According to ωB97M-V/SMD//B3LYP-D4, the aqueous Sc–O cleavage intermediate of Sc(OH)2(H2O)-OSc(OH)2(H2O) (cluster model for Sc2O3) with HCl as the attacking reagent (3 further explicit waters, etchant at 1 mol/L, its parts already together, a path on which the metal first binds the new group; at this point: with the bond whole and a new group other than water on the metal) has a Wiberg bond index (WBI) for the Sc-O bond to the departing group of 0.47, a central Sc atomic charge (IAO) of 1.26 e, an IAO atomic charge on the departing O atom of -0.84 e and a Wiberg bond index of the newly formed Sc–Cl bond of 0.49. According to ωB97M-V/SMD//B3LYP-D4, Sc(OH)F(H2O)-OSc(OH)2(H2O) in water (before any attack on the bond shown by the dash, its lowest tautomer has a proton moved) has a Wiberg bond index (WBI) for the Sc-O bond to the departing group of 0.48, a central Sc atomic charge (IAO) of 1.51 e, an IAO atomic charge on the departing O atom of -0.85 e, a HOMO energy level (E_HOMO) of -10.914 eV and an energy of the lowest unoccupied molecular orbital (which may be diffuse) of 0.464 eV. According to ωB97M-V/SMD//B3LYP-D4, the aqueous Sc–O cleavage intermediate of Sc(OH)2(H2O)-OSc(OH)2(H2O) (cluster model for Sc2O3) with H3PO4 as the attacking reagent (3 further explicit waters, etchant at 1 mol/L, a path on which the metal first binds the new group; at this point: with the bond whole and a new group other than water on the metal) has a Wiberg bond index (WBI) for the Sc-O bond to the departing group of 0.42, a central Sc atomic charge (IAO) of 1.36 e and an IAO atomic charge on the departing O atom of -0.84 e. According to ωB97M-V/SMD//B3LYP-D4, the first transition state in the aqueous cleavage of the Sc-O bond of Sc(OH)F(H2O)-OSc(OH)2(H2O) (a cluster model of Sc2O3) by H3PO4 (3 further explicit waters, etchant at 1 mol/L, a path on which the metal first binds the new group; at this point: Sc-O forms) has a Wiberg bond index (WBI) for the Sc-O bond to the departing group of 0.52, a central Sc atomic charge (IAO) of 1.51 e, an IAO atomic charge on the departing O atom of -0.83 e and a Wiberg index for the partially formed Sc-O bond of 0.07.